With r²SCAN+D3(BJ)-ATM+SOC, we obtain for SrIr2In9 (space group P6/mmm) a mean density of states in a window of roughly ±0.4 eV centred on EF of 0.241 states/eV per atom.

With r²SCAN+SOC, we obtain for Ti-site Re in AlB2-type TiB2 (space group P6/mmm) (1 in 8) a mean density of states in a window of roughly ±0.4 eV centred on EF of 0.237 states/eV per atom.

Calculations on La4Zn3Ga (space group R-3m) with r²SCAN yield a mean density of states in a window of roughly ±0.4 eV centred on EF of 0.905 states/eV per atom, a GH of 26.51 GPa, an E_Hill of 67.62 GPa, a C11 of 91.93 GPa, a C12 of 32.30 GPa and a C13 of 26.42 GPa.

Calculations on HfPd2Cu (space group Pmmn) with HSE06 yield a mean density of states in a window of roughly ±0.4 eV centred on EF of 0.325 states/eV per atom.